Simulation summary

Crystal, Space group, System, Theory, Remark, Result
wurtzite Al0.67Sc0.33N with Gd on 12.5% of the cation sites, -, "stress-free, one quasi-random Al26Sc16Gd6N48 cell, lowest unconstrained path found for polarization reversal in 48 formula units", HSE06 on r²SCAN+rVV10 geometries, not checked against measurements, ferroelectric switching barrier 51.8 meV per formula unit
pristine Ru(0001), -, "reaction [C4H9S]* + Ta(NMe2)5 → NMe2* + [C4H9S]Ta(NMe2)4 (Ta(NMe2)5 = pentakis(dimethylamido)tantalum) at a full inhibitor layer of butanethiol (bound by BuSH → C4H9S* + ½ H2; 5.7 per nm²), 1.57 nm² slab cell, gas phase at 10 Pa", transition-state theory on optB88-vdW//r²SCAN+rVV10, "not checked against measurements; a surface atom is drawn up, over an unknown barrier; an inhibitor lifts off the surface, over an unknown barrier; from a constrained structure, not a true saddle; the final products' energy is unknown; with estimated vibrations", "common logarithm of the net per-site reaction rate in s⁻¹ at 150 °C, competition from other reactions ignored -90.9; common logarithm of the net per-site reaction rate in s⁻¹ at 250 °C, competition from other reactions ignored -74.8; common logarithm of the net per-site reaction rate in s⁻¹ at 350 °C, competition from other reactions ignored -63.7"
metathesis reaction ReCl5 + Si2H6 → ReHCl4 + SiH3SiH2Cl in the gas phase, -, -, ωB97X-D3(BJ), -, molar reaction entropy Δ_rS at T = 298 K and p = 1 bar 34.1 J/(mol K); vibrational zero-point term in Δ_rH 2.3 kJ/mol
elementary step *SiHCl2 → *SiHCl + *Cl on tetragonal-phase MoSi2(110) with mixed Mo/Si termination, -, -, RPBE//rev-vdW-DF2, not checked against measurements, "surface reaction energy ΔE, each adsorbate in its own cell -0.54 eV"
3C-SiC, F-43m, Mg substitutional on C (Mg_C), r²SCAN, this charge state isn't settled, μ_Mg in the PAW sphere at defect charge state q = +3 0.04 μB; μ_Mg in the PAW sphere at defect charge state q = +1 0.04 μB
"Si(NH2)3-NH2 + NH4⁺/HF2⁻ reaction in water (Si–N cleavage, silicon nitride cluster model)", -, "reactants plus 3 explicit H2O, preformed etchant complex conc. 1 M, associative mechanism", PBE0-D3(BJ)/SMD//B3LYP-D4, this method missed its lab check; ωB97M-V's Si-N barriers are far below those from measured etch rates, Gibbs free energy barrier at 25 °C (largest rise from the reactants or any preceding minimum) 26.0 kJ/mol; lg(k/s⁻¹) per bond from Eyring theory at 25 °C and c(preassociated etchant) = 1 mol/L 8.2
InGaZnO4 (amorphous), -, "In atom (bonded to 5 O; 3.40 Å from the defect) at an O vacancy (charge 0; the missing O was bonded to 1 In, 1 Ga and 1 Zn; nearest metals Ga at 1.7 Å, Zn at 1.8 Å, In at 2.4 Å, Zn at 3.2 Å and In at 3.4 Å)", r²SCAN, "such values missed their lab check, which had only other elements; a learned potential made the glass", nuclear quadrupole interaction constant C_Q(¹¹⁵In) 258 MHz; asymmetry parameter of the nuclear quadrupole interaction 0.29
luberoite (Pt5Se4), -, "r2SCAN cell and atomic positions, with c > a > b", r²SCAN, -, Fermi velocity averaged over the Fermi surface 5.51 ×10⁵ m/s
AlRu, Pm-3m, "substitutional Pd on the Al sublattice at an anti-phase boundary on (110), R = 1/2[1-11], after in-plane sliding away from the ideal structure", r²SCAN, -, "net atomic charge of Pd from Bader analysis, site nearest the fault plane -0.68 e; d_min(Pd–X) at the site nearest the fault plane, X = any neighboring atom 2.609 angstrom; distance between Pd and its closest neighboring atom, far from the fault 2.604 angstrom; ΔV_rel at a site remote from the fault plane 2.6 Å³"
"freestanding (10-10)-oriented film of wurtzite AlN (P63mc, 6 cation layers thick)", -, "2×1 surface unit cell, area 31 Å², HF adsorbed on both sides, 3 on each", PBEsol on r²SCAN+rVV10 geometries, not checked against measurements, "E_surf (mean of both faces, relative to the crystal and free HF at 0 K) -1.4 J/m^2; E_rel (refs. bulk P63mc WZ and free HF, 0 K) -225.2 meV per cation; E_ads per HF on the clean slab (negative if exothermic) -2.411 eV"
a-In–Ga–Zn–O with cation ratio In:Ga:Zn = 4:2:3, -, "In atom (neighbours O at 2.06, 2.12, 2.14, 2.14 and 2.17 Å; nearest metal Ga at 2.87 Å; 2.61 Å from the defect) at interstitial H (charge +1; as a hydroxyl; nearest metals Zn at 2.5 Å, In at 2.6 Å, In at 2.9 Å, In at 3.1 Å and Ga at 3.2 Å)", r²SCAN ΔSCF, "not checked against measurements; a learned potential made the glass; without the cell's charged background, about 0.2 eV higher per unit of positive charge", In 3d binding energy relative to the average for indium in the defect-free film 0.39 eV
a-In–Ga–Zn–O with cation ratio In:Ga:Zn = 5:1:6, -, "O atom (neighbours Zn at 1.96 Å (which has 4 O), Zn at 2.02 Å (4 O), In at 2.09 Å (4 O), Zn at 2.10 Å (4 O); 2.3 Å from the defect) at an O vacancy (charge 0; the missing O was bonded to 2 In and 2 Zn; nearest metals Zn at 2.1 Å, In at 2.3 Å, Zn at 2.3 Å, In at 2.5 Å and Zn at 2.9 Å), broadening of 1 eV, energy axis shifted so the ZnO peak matches experiment", LAK with a full core hole on r²SCAN geometries, such values missed their lab check; a learned potential made the glass; it may ionize in a larger cell, "O K-edge XANES onset energy at σ = 0.25 Mb 531.17 eV; E_centroid (O K-edge XAS, 528–548 eV) 538.44 eV; O K-edge XAS peak position (1st of 3 peaks) 534.2 eV; E_peak (O K-edge XAS, 2nd of 3 peaks) 538.0 eV; energy position of peak 3 of 3 in the O K-edge absorption spectrum 541.1 eV"
a-In–Ga–Zn–O with cation ratio In:Ga:Zn = 3:1:1, -, "O atom (neighbours Ga at 2.05 Å (which has 5 O), Zn at 2.05 Å (4 O), In at 2.11 Å (5 O), In at 2.12 Å (5 O)), pristine, quenched model 3, 1 eV broadening, energies calibrated against the measured ZnO peak", r²SCAN with half a core hole, not checked against measurements; a learned potential made the glass, maximum cross-section σ_max of the 1st of 3 O K-edge absorption peaks 0.93 Mb; O K-edge XAS peak cross-section (peak 2 of 3) 1.12 Mb; peak absorption cross section σ_peak at the oxygen K edge (3rd peak out of 3) 0.39 Mb
2H-WS2, -, Zr substitutional on W (Zr_W), r²SCAN+rVV10, the spin is unsure, no. of unpaired electrons for defect charge 0 0.0; no. of unpaired electrons for defect charge -1 1; no. of unpaired electrons for defect charge -2 0.0; μ_Zr in the PAW sphere at defect charge state q = -1 0.08 μB
"PH3/H/Si0.5Ge0.5(100)-(2×1) with 1 ML H, i.e. one H per surface dimer atom", -, "non-dissociative adsorption, θ = 0.82 nm⁻²", r²SCAN+rVV10, one random arrangement of the alloy, net Bader charge of the adsorbate 0.00 e; vacuum level shift ΔE_vac due to adsorption -0.13 eV
Sn_Ni defect 3.8 Å beneath the Si-terminated (111) surface of NiSi2, -, -, rev-vdW-DF2, "this method missed its lab check on pure metals; metastable, as a structure with a displaced host atom lies over 1 eV lower", "substitution energy (Sn taken from solid α-Sn, Ni returned to ferromagnetic solid Ni) 4.90 eV"